Compound & Symmetry & Method & Remark & Result & expt. \\
\hline
SrPbBr4 & P4/mmm & PBEsol & - & elastic stiffness c44 5.80 GPa; frequency of the highest optical mode at Γ in the computed cell 130.8 cm⁻¹; νH 0.359; polycrystalline P-wave velocity 3.036 km s⁻¹; polycrystalline transverse sound velocity 1.425 km s⁻¹; θD from elastic constants 150.0 K & - \\
MgCd4S2Se3 & R3m & PET-OMAD-S+D3(BJ) (machine-learned potential) & - & elastic stiffness c44 12.42 GPa; νH 0.386; polycrystalline P-wave velocity 3.911 km s⁻¹; polycrystalline transverse sound velocity 1.686 km s⁻¹; θD from elastic constants 192.6 K & - \\
ZrNi6Al & P4/mmm & EAM (force field) & - & elastic stiffness c44 67.68 GPa; νH 0.335; polycrystalline P-wave velocity 4.886 km s⁻¹; polycrystalline transverse sound velocity 2.436 km s⁻¹; θD from elastic constants 350.8 K & - \\
KNaZn2Sb2 & P-3m1 & PET-OMat-S (machine-learned potential) & - & elastic stiffness c44 10.15 GPa; νH 0.204; polycrystalline P-wave velocity 3.472 km s⁻¹; polycrystalline transverse sound velocity 2.117 km s⁻¹; θD from elastic constants 225.2 K & - \\
In2Al2PSb3 & R3m & PBEsol & - & elastic stiffness c44 22.86 GPa; νH 0.287; empirically predicted hardness HV 3.923 GPa; polycrystalline P-wave velocity 4.262 km s⁻¹; polycrystalline transverse sound velocity 2.328 km s⁻¹; θD from elastic constants 250.3 K & - \\
CuAu-type CuGaS2 & - & PET-OMAD-S+D3(BJ) (machine-learned potential) & - & elastic stiffness c44 47.90 GPa; νH 0.339; polycrystalline P-wave velocity 5.415 km s⁻¹; polycrystalline transverse sound velocity 2.673 km s⁻¹; θD from elastic constants 342.7 K & CuGaS2 (I-42d): Debye temperature 356 K (single crystal) \\
Mg5ZnSe & P4/mmm & SevenNet-l3i5 (machine-learned potential) & - & elastic stiffness c44 11.45 GPa; νH 0.372; polycrystalline P-wave velocity 4.627 km s⁻¹; polycrystalline transverse sound velocity 2.091 km s⁻¹; θD from elastic constants 252.9 K & - \\
Nb3Ti2Mo4 & P-3m1 & MACE-MPA-0 (machine-learned potential) & - & elastic stiffness c44 82.70 GPa; νH 0.380; polycrystalline P-wave velocity 5.527 km s⁻¹; polycrystalline transverse sound velocity 2.430 km s⁻¹; θD from elastic constants 319.4 K & - \\
MgZrRhZn & F-43m & PBEsol & - & elastic stiffness c44 60.17 GPa; direction-averaged Drude plasma frequency 4.511 eV; directionally averaged resistivity–mean free path product 10.65 10⁻¹⁶ Ω m²; νH 0.347; polycrystalline P-wave velocity 5.049 km s⁻¹; polycrystalline transverse sound velocity 2.445 km s⁻¹ & - \\
Ti2Si2TeSe & P4mm & PET-MAD-S 1.6 (machine-learned potential) & doubtful: it relaxed to a cell whose proportions differ from the given one's by over 8% & elastic stiffness c44 30.76 GPa; νH 0.175; polycrystalline P-wave velocity 4.451 km s⁻¹; polycrystalline transverse sound velocity 2.794 km s⁻¹; θD from elastic constants 343.2 K & - \\
HfHgTe2 & P3m1 & PBEsol & - & elastic stiffness c44 -4.98 GPa & - \\
Cs2ZnF5 & P4/mmm & SevenNet-l3i5 (machine-learned potential) & - & elastic stiffness c44 5.99 GPa; νH 0.305; polycrystalline P-wave velocity 2.734 km s⁻¹; polycrystalline transverse sound velocity 1.448 km s⁻¹; θD from elastic constants 170.0 K & - \\